First-principles data

We ran DFT (PBEsol) on the band of the bend of OH bonded to Si (mixed with the Si-O stretch of OH bonded to Si; motion of the slab's own bonds; one mode per cell) at the reacting site before the step B-O-H* + Hf(NMe2)4 → B-O-Hf(NMe2)3* + HNMe2 (earlier: BCl3 binds at O-H and loses Cl as HCl, then H2O replaces the grafted group's Cl with OH, releasing HCl (twice)) on α-cristobalite SiO$_{2}$(101) slab bearing 4.9 single silanols (≡Si-OH) per square nanometer of surface (lateral cell size 1.6 nm²) (remark: not checked against measurements; rough, from few k-points) and found that its sum of the two in-plane components of the infrared intensity per cell is 220 km/mol.
When the band of the Si-O stretch of O bonded to Hf and Si (one mode per cell) at the reacting site after the step O-H* + SiCl4 → O-SiCl3* + HCl on hydroxylated monoclinic HfO2(-111), with 2.3 terminal OH and 2.3 bridging OH per nm² (1.3 nm² cell) is calculated with DFT (PBEsol) (remark: not checked against measurements; the product may have lower forms), the infrared intensity I$_{⊥}$ (per cell, field perpendicular to the surface plane) is 64 km/mol.
When the band of the O-H stretch of weakly hydrogen-bonded OH bonded to Al (3 modes per cell) at the reacting site before the step O-H* + SiMe3(NMe2) → O-SiMe3* + HNMe2 on (OH + H)/AlN(10$\bar{1}$0) at full coverage (one OH atop each surface Al, one H atop each surface N) (lateral cell size 0.9 nm²) is calculated with DFT (PBEsol) (remark: not checked against measurements), the infrared intensity I$_{⊥}$ (per cell, field perpendicular to the surface plane) is 37 km/mol.
We ran r²SCAN+rVV10 on the band of the Hf-N stretch of N bonded to two C and Hf (mixed with the rock of CH3 bonded to N; one mode per cell) at the reacting site after the step N-H* + Hf(NMe2)4 → N-Hf(NMe2)3* + HNMe2 on NH$_{2}$/NH-terminated β-Si$_{3}$N$_{4}$(0001) (6.0 NH$_{2}$ nm⁻², 6.0 NH nm⁻²) (lateral cell size 1.5 nm²) (remark: not checked against measurements; the product may have lower forms; less sure, as it couples to atoms that were held) and found that its infrared intensity I$_{⊥}$ (per cell, field perpendicular to the surface plane) is 5.5 km/mol.
We ran r²SCAN+rVV10 on the band of the umbrella of CH3 bonded to Al and Ru (one mode per cell) at the reacting site after the step AlMe3 → AlMe2* + Me* on Ru(0001), with a quarter layer of O in hcp hollows (2×2) (lateral cell size 1.0 nm²) (remark: not checked against measurements; the product may have lower forms) and found that its infrared intensity I$_{⊥}$ (per cell, field perpendicular to the surface plane) is 1.0 km/mol.
When the band of the antisymmetric Ru-C stretch of C bonded to O and Ru (mixed with the skeletal bend at Ru bonded to six C and O; one mode per cell) at the reacting site after the step Ru(chd)(CO)3 → Ru(chd)(CO)2* + CO (chd = 1,3-cyclohexadiene) on hydroxylated α-Al2O3(0001), with 15.3 bridging OH per nm² (1.4 nm² cell) is calculated with DFT (PBEsol) (remark: not checked against measurements; the product may have lower forms), the infrared intensity I$_{⊥}$ (per cell, field perpendicular to the surface plane) is 11 km/mol.
We ran DFT (PBEsol) on the band of the bend of OH bonded to Ga (mixed with the bend of OH bonded to two Zn; one mode per cell) at the reacting site before the step O-SiH2(NEt2)* + H2O → O-SiH2(OH)* + HNEt2 (earlier: SiH2(NEt2)2 binds at O-H and loses NEt2 as HNEt2) on amorphous InGaZnO4 with 6.9 OH per nm² (1.2 nm² cell) (remark: not checked against measurements; one small patch, and a learned potential made the glass; rough, from few k-points) and found that its sum of the two in-plane components of the infrared intensity per cell is 86 km/mol.
When the band of the bend of SiH bonded to two Ge and Si (2 modes per cell) at the reacting site after the step Si-H* + Hf(NMe2)4 → Si-Hf(NMe2)3* + HNMe2 on H-terminated Si$_{0.5}$Ge$_{0.5}$(100)-(2×1) (one H per dimer atom) (lateral cell size 1.2 nm²) is calculated with rev-vdW-DF2 (remark: not checked against measurements; one random arrangement of the alloy; the product may have lower forms), the infrared intensity I$_{⊥}$ (per cell, field perpendicular to the surface plane) is 0.1 km/mol.
We ran DFT (PBEsol) on the band of the rock of SiH2 bonded to Cl and Ge (one mode per cell) at the reacting site after the step SiH2Cl2(g) → SiH2Cl* + Cl* (at two bonded surface atoms (bare Si and bare Ge)) on otherwise H-terminated Si(110) (lateral cell size 1.3 nm²) (remark: not checked against measurements; the product may have lower forms) and found that its infrared intensity I$_{⊥}$ (per cell, field perpendicular to the surface plane) is 1.0 km/mol.
When the band of the symmetric Ru-C stretch of CH bonded to two C and Ru (one mode per cell) at the reacting site after the step RuCp2 → C10H9Ru* + H* (RuCp2 dissociates at a C-H bond of a ring) on p(2×2)-O on Ir(111) at a quarter monolayer in fcc hollows (lateral cell size 1.0 nm²) is calculated with DFT (PBEsol) (remark: not checked against measurements; the product may have lower forms), the infrared intensity I$_{⊥}$ (per cell, field perpendicular to the surface plane) is 0.0 km/mol.
When the band of the antisymmetric C-H stretch of CH2 bonded to C and Zn (mixed with the antisymmetric C-H stretch of CH3 bonded to C; one mode per cell) at the reacting site after the step ZnEt2 → ZnEt* + Et* on adsorbate-free Mo(110) (lateral cell size 1.1 nm²) is calculated with r²SCAN+rVV10 (remark: not checked against measurements; the product may have lower forms), the infrared intensity I$_{⊥}$ (per cell, field perpendicular to the surface plane) is 6.5 km/mol.
We ran DFT (PBEsol) on the band of the symmetric Si-C stretch of CH3 bonded to Si (one mode per cell) at the reacting site after the step O-H* + SiMe3(NMe2) → O-SiMe3* + HNMe2 on hydroxylated hexagonal La2O3(0001), with 10.0 OH per nm² (1.2 nm² cell) (remark: not checked against measurements; one of several forms of this termination; the product may have lower forms; rough, from few k-points) and found that its sum of the two in-plane components of the infrared intensity per cell is 4.1 km/mol.
When the band of the bend of OH bonded to three Mg (mixed with the bend of OH bonded to Hf and three Mg; the 3rd highest in wavenumber of 4 such; 3 modes per cell) at the reacting site after the step O-H* + Hf(NMe2)4 → O-Hf(NMe2)3* + HNMe2 on hydroxyl-terminated MgO(111) (bridging OH, 13.1 nm⁻²) (lateral cell size 0.9 nm²) is calculated with rev-vdW-DF2 (remark: not checked against measurements; the product may have lower forms), the infrared intensity I$_{⊥}$ (per cell, field perpendicular to the surface plane) is 24 km/mol.
When the band of the bend of CH bonded to two C (the 2nd highest in wavenumber of 3 such; one mode per cell) at the reacting site after the step aniline → NHPh* + H* (aniline dissociates at a bond to H) on bare Co(0001) (0.8 nm² cell) is calculated with rev-vdW-DF2 (remark: not checked against measurements; the product may have lower forms), the infrared intensity I$_{⊥}$ (per cell, field perpendicular to the surface plane) is 0.0 km/mol.